Calculated properties

| compound | system | functional | remark | ⁸⁹Y Fermi contact coupling a_iso [MHz] | Y-89 axial HFCC b (A∥ = a_iso + 2b) [MHz] |
|---|---|---|---|---|---|
| bixbyite yttrium oxide | Zn incorporated on the Y sublattice, charge 0, spin 1/2, on the Y site with 6 O at a mean 2.28 Å, about C1 symmetry, nucleus: Y with 6 O at 2.22 to 2.33 Å, 2.33 Å from the atom with the most spin | HSE06 hybrid DFT | a lower, rearranged state exists; the isotropic part lacks core polarization | 6.14 | -0.13 |